Within r²SCAN, an added nitrogen atom in amorphous Ta₅₀Si₂₀N₃₀ (results from individual cells averaged) (remark: not checked against measurements; the glass itself settled at a site, which makes this unsure; exchange with the host's own atoms wasn't searched, and may be easier; a learned potential made the glass) is found to have a ΔZPE of the diffusion activation energy of -0.03 eV.

an extra C atom in amorphous W64B20N16 (mean over cells) was studied in r²SCAN (remark: not checked against measurements; a cell of the glass isn't fully settled; the settled glass's own saddles weren't calculated, which makes the barrier unsure; an unconverged hop may be higher; a site's energy may be too low, if the glass itself settled; a most stable site has a host atom moved to another place, and a lower one may have been missed; a learned potential made the glass), where its ΔZPE of the diffusion activation energy equals -0.03 eV.